DFT results

We ran DFT-HSE06 on K2Se5 (C2/m) (at 2 GPa) and found that its length of lattice vector a is 10.38 Å, its b is 8.110 Å, its c-axis length is 5.020 Å, its D_calc is 4.141 g/cm³, its avg. NN distance rNN is 2.658 Å and its shortest Se nearest-neighbour distance is 2.353 Å.
When Li2CeN2 (No. 164) is calculated with TM, the average volume per atom is 12 Å³/atom.
We ran DFT-PBEsol on VSTe (No. 10) and found that its electronic density of states near the Fermi level (within about 0.2 eV) is 0.594 states/eV per atom, its electron spin polarization in an energy window around EF is -2.33 % and its largest local magnetic moment (spin contribution) is 1.055 μB.
We ran MACE-MPA-0 (machine-learned potential) on WCo4Pt (No. 216) and found that its arithmetic mean of the Voigt and Reuss shear moduli is 111.3 GPa, its E_VRH is 292.9 GPa, its elastic tensor component C11 is 401.3 GPa, its elastic tensor component C12 is 198.0 GPa, its elastic tensor component C44 is 118.2 GPa and its Poisson's ratio (Voigt–Reuss–Hill average) is 0.316.
We ran RS-DDH+SOC on Li4Si2S5O (No. 8) and found that its calculated direct band gap is 3.065 eV.
When C15 ScNi2 (+1% strain applied along the [001] axis) is calculated with DFT-r2SCAN, the calculated Eg is 0.0 eV.
When Ga4NP2As (No. 156) (external pressure of 7.5 GPa) is calculated with DFT-r2SCAN (remark: doubtful: the result may have an error that comes from the set-up or the analysis), the mean distance between the Ga site and its first-shell neighbors is 2.227 Å.
We ran DFT-PBEsol on FeCo2Ni9 (No. 123) (external pressure of 4 GPa) and found that its net magnetization is 0.9 μB per atom.
When Ag2Sn3Pb (No. 224) is calculated with LDA (VWN) (remark: doubtful), the electronic density of states near the Fermi level (within about 0.4 eV) is 0.595 states/eV per atom.
We ran DFT-PBEsol on La4NiPdSn8 (Cm) and found that its enthalpy of formation is -0.8 eV/atom.
When Al2S3 (Cm) (on the lattice of Ga2S3) is calculated with DFT (LDA), the calculated direct band gap is 1.687 eV. As measured, unstrained Al2S3 (P61) has a band gap of 4.1 eV.
When ZrCuAl (Imma) is calculated with HSE12s, the calculated Eg is 0.0 eV.
When Pd2AgCu3 (No. 70) is calculated with r2SCAN+D3(BJ), the enthalpy of formation is 0.0 eV/atom.
We ran DFT-r2SCAN on Pt3Ni (No. 123) (+0.8% strain applied along the [001] axis) and found that its average volume per atom is 14 Å³/atom.
When ScMnNS (No. 123) is calculated with DFT-HSE06, the calculated Eg is 0.0 eV.
When Co3Ni3Ge2Si4 (Pm) (+2.25% shear strain between [100] and [010]) is calculated with DFT-PBEsol, the electronic density of states near the Fermi level (within about 0.4 eV) is 0.535 states/eV per atom, the E(ε) − E(0) is 2.219 meV per atom and the shearing stress (τ) is 2.721 GPa.